{"formula": "KAgF2", "sg": "Pmma", "xc": "optB88-vdW", "remark": "doubtful: it includes the strain energy of another functional's geometry", "AgF–KF mixing energy (P63/mmc endmembers as reference) [meV atom⁻¹]": 20.35}